DFT results

When antipolar orthorhombic (Pbca) ZrO2 with S on 3.12% of the anion sites (relaxed lattice, Zr₃₂O₆₂S₂ simulation cell) is calculated with r2SCAN+rVV10, the mean qB(Zr) is 2.67 e, the mean qB(O) is -1.34 e and the mean qB(S) is -1.13 e.